1. K2NaYCl6 in R-3, +3% (0001) biaxial strain: DFT-r2SCAN calculated E_gap 5.71 eV
2. LuCdSn2 in P4/nmm: r2SCAN+rVV10+SOC calculated E_gap 0.00 eV
3. Pb2ZrO2Se2 in I4/mmm: DFT-HSE06 calculated E_gap 1.76 eV
4. HfTiAg3 in P4mm, with the lattice vectors of HfTiCu3: SCAN+rVV10 calculated E_gap 0.00 eV
5. TiV2Mn in Fm-3m: DFT (LDA) calculated E_gap 0.00 eV
6. InSnBi in Pnma, +1% (010) biaxial strain: DFT-r2SCAN calculated E_gap 0.00 eV
7. V4CrMn3 in P4/mmm: BEEF-vdW calculated E_gap 0.00 eV
8. C6H4S4 in P2_1/c, pressurized to 6 GPa: HSE06+D3(BJ) calculated E_gap 1.64 eV
9. Na3TaSe4 in I-42m: DFT-HSE06 calculated E_gap 3.14 eV
10. C10H6Te2 in P-1, -2.4% biaxial strain in the (001) plane: HSE06+D3 calculated E_gap 2.66 eV
11. TiNi3Ge2 in P63/mmc, -2.4% uniaxial strain along [0001]: DFT-PBEsol calculated E_gap 0.00 eV
12. C6H12AgN2O8 in P-1, +2.4% biaxial strain in the (001) plane: r2SCAN+D3(BJ)-ATM calculated E_gap 0.00 eV
13. HfZrMo4O16 in C2/m: DFT-HSE06 calculated E_gap 4.22 eV
14. CaSc2O4 in Pnma, +3% uniaxial strain parallel to [010]: DFT-HSE06 calculated E_gap 5.21 eV
15. Hf4SiC5 in R3m: optB88-vdW calculated E_gap 0.00 eV
16. CrPt6Sn in P4/mmm: DFT-PBEsol calculated E_gap 0.00 eV
17. Ga8N3Sb5 in P3m1: DFT-HSE06 calculated E_gap 0.00 eV
18. FePSe in P2_1/c, -0.75% uniaxial strain parallel to [001]: B1WC calculated E_gap 1.27 eV
19. CdMg5 in P-62m: DFT-HSE06 calculated E_gap 0.00 eV
20. CaZrSeO6 in P312: DFT-HSE06 calculated E_gap 3.94 eV
21. Cs2GaH4F in P4/mmm: RS-DDH calculated E_gap 3.02 eV
22. Hf3Sn in Pm-3m: DFT-HSE06 calculated E_gap 0.00 eV
23. Hf3Nb3Ge2Si in P-62m: DFT-PBEsol calculated E_gap 0.00 eV
24. Sb2S3 in P2_1/m: DFT-r2SCAN calculated E_gap 1.41 eV [experiment: Sb2S3 (Pnma): band gap = 1.78 eV (direct)]